Ga2ZnSiAsP3 (Cm) by MACE-MPA-0 (machine-learned potential) → atomic volume 20.8 Å³ per atom
1T-TiTe2 (P-3m1), +0.5% [1-100] uniaxial strain by DFT (LDA) (remark: without LO-TO splitting) → ω_max(Γ) 277 cm^-1
Mg3RbCs2H9 (R-3m) by r2SCAN+SOC → atomic volume 16.1 Å³ per atom
Ti3InN (Pm-3m), +4.5% uniaxial strain along [001], other dimensions held by DFT (PBEsol) (remark: without LO-TO splitting) → ω_max(Γ) 580 cm^-1